Calculated properties

[r2SCAN] N at the Σ9 (221)[1-10] symmetric tilt grain boundary in fcc Rh, interstitial, 1.15 solute atoms/nm²: minimum N-Rh internuclear distance = 1.99 Å, net Bader charge of the N solute atom = -0.84 e, expansion normal to the boundary relative to the clean boundary = 0.05 Å